Computed values

MgNi3PdAg4 (Imm2, No. 44) | SevenNet-l3i5 (machine-learned potential) | formation energy from the elements 0.06 eV atom⁻¹
Co2AuAgSn4 (C2/m, No. 12) | MACE-MPA-0 (machine-learned potential) | formation energy from the elements -0.06 eV atom⁻¹
Ni2B (Pnma) | r²SCAN+rVV10 | formation energy from the elements -0.27 eV atom⁻¹; vs experimental value: Ni2B (tetragonal, I4/mcm): formation enthalpy = -63.8 kJ/mol (298 K)
CdHgZn6Se8 (Cm, No. 8) | r2SCAN | formation energy from the elements -0.73 eV atom⁻¹
Zr3NbTa2Au4 (Amm2) | HSE06 | formation energy from the elements -0.31 eV atom⁻¹
Mg2NiS3O (Amm2) | BEEF-vdW | formation energy from the elements -1.09 eV atom⁻¹
Au4Ag2Cd2Sn (C2/m) | r²SCAN+SOC (remark: doubtful: it includes the strain energy of another functional's geometry) | formation energy from the elements -0.08 eV atom⁻¹
Nb2VAu2 (I4/mmm) | HSE06 (remark: doubtful: it includes the strain energy of another functional's geometry) | formation energy from the elements -0.16 eV atom⁻¹
Ba2HgAsP (Cmc21, No. 36) | TPSS (remark: doubtful: it includes the strain energy of another functional's geometry) | formation energy from the elements -0.94 eV atom⁻¹
ZrRuIn (Cmcm, No. 63) | OFR2 (remark: doubtful: it includes the strain energy of another functional's geometry) | formation energy from the elements -0.40 eV atom⁻¹
SrGaAlSe4 (P4/nbm) | LDA (remark: doubtful: it includes the strain energy of another functional's geometry) | formation energy from the elements -1.14 eV atom⁻¹
RuIr (P-6m2, No. 187) | HSE06 (remark: doubtful: it includes the strain energy of another functional's geometry) | formation energy from the elements 0.01 eV atom⁻¹
Sr3La4O9 (R3, No. 146) | r2SCAN | formation energy from the elements -3.37 eV atom⁻¹
Ti4SnPN2 (P-6m2, No. 187) | r2SCAN | formation energy from the elements -1.38 eV atom⁻¹
Mg2CuAs2O8 (P-1, No. 2) | SevenNet-l3i5 (machine-learned potential) | formation energy from the elements -1.65 eV atom⁻¹
Ca2HgBr6 (C2/m, No. 12), nanosheet, 1-layer | HSE06+D3(BJ) (remark: doubtful: it includes the strain energy of another functional's geometry) | formation energy from the elements -1.78 eV atom⁻¹
Pd3Ga (P63/mmc, No. 194) | HSE06 | formation energy from the elements -0.61 eV atom⁻¹
Fr2Na3LiP2 (Pm, No. 6) | HSE06 | formation energy from the elements -0.32 eV atom⁻¹
HfZrTaWSi2 (Pmn21) | TM (remark: doubtful: it includes the strain energy of another functional's geometry) | formation energy from the elements -0.81 eV atom⁻¹
Sr2Pt2Al3GaSi2 (C2) | SG4 | formation energy from the elements -0.74 eV atom⁻¹
Cr2AlInSe6 (Cm, No. 8) | vdW-DF-cx (remark: doubtful: it includes the strain energy of another functional's geometry) | formation energy from the elements -0.56 eV atom⁻¹
Fe4Co3Pd (I41/amd) | TM (remark: doubtful: it includes the strain energy of another functional's geometry) | formation energy from the elements -0.02 eV atom⁻¹
Sc4InC2S (P-6m2, No. 187) | PET-OMat-S (machine-learned potential) | formation energy from the elements -0.97 eV atom⁻¹
Cs4KNaAs2 (P-6m2) | MS1 (remark: doubtful: it includes the strain energy of another functional's geometry) | formation energy from the elements -0.32 eV atom⁻¹
Pb4ZnCdSn2Te8 (I4/mmm) | PET-OMat-S (machine-learned potential) | formation energy from the elements -0.30 eV atom⁻¹
K7NaO4 (Imm2, No. 44) | r²SCAN+D3(BJ) (remark: doubtful: it includes the strain energy of another functional's geometry) | formation energy from the elements -1.19 eV atom⁻¹
Sr2AgPdNi2Au6 (C2, No. 5) | MACE-MPA-0 (machine-learned potential) | formation energy from the elements -0.35 eV atom⁻¹
Zr12AlIn5N6 (P-62m) | PBEsol | formation energy from the elements -1.23 eV atom⁻¹
Mg8Sb3AsN2 (Amm2, No. 38) | r2SCAN | formation energy from the elements -0.62 eV atom⁻¹
TaWAs2 (Amm2) | rVV10 (remark: doubtful: it includes the strain energy of another functional's geometry) | formation energy from the elements 0.05 eV atom⁻¹
Cd2HgTe3 (Cmc21, No. 36) | HSE06 | formation energy from the elements -0.48 eV atom⁻¹
Fr5HF4 (I4/m) | PET-MAD-S 1.6 (machine-learned potential) | formation energy from the elements -2.17 eV atom⁻¹